- bilayer of GaSe-type In2SeTe (Se-In-In-Te from the bottom) with its upper layer shifted 5/6 of the cell's long diagonal from AbbA AccA stacking, sites lettered from the bottom, anions in capitals, AbbA BaaB is at 1/3: r²SCAN+rVV10 (remark: not checked against measurements) relative stacking energy (reference: AbbA BaaB) 58.90 meV per unit cell, interlayer distance between facing atomic planes 3.713 angstrom, electrostatic potential jump from the vacuum below to the vacuum above 556.7 mV
- bilayer of GaSe-type GaInSe2 (Se-Ga-In-Se from the bottom) on GaSe-type GaInSe2 (Se-In-Ga-Se from the bottom) in AbbA AccA stacking, anion positions in capital letters, lowest atomic plane first: HSE06-D3(BJ) on r²SCAN+rVV10 geometries (remark: not checked against measurements; sensitive to the layer spacing, which this method didn't relax) relative stacking energy (reference: AbbA BaaB) 115.12 meV per unit cell